We ran ωB97M-V//ωB97X-D3(BJ) on the gas-phase dissociative ionization e⁻ + InCl2I → InCl2 + I⁺ + 2 e⁻ (remark: not checked against measurements) and found that its minimum energy thermochemically required for the reaction at 0 K is 12.89 eV.
When the reactant complex of the gas-phase abstraction MoH2Cp2 + O → MoHCp2 + OH (triplet) is calculated with ωB97X-D3(BJ), the S − ΣS(free reactants) at 298 K, 1 bar is -100.6 J/(mol K), the molybdenum–oxygen interatomic distance for the additional bond joining the reactants is 1.91 Å, the order of the additional molybdenum-oxygen bond between the two reacting species from Mayer analysis is 1.17, the q<sub>Hirshfeld</sub> (first reactant fragment) is 0.34 e and the α minus β electron population on the first reactant's atoms is 1.07.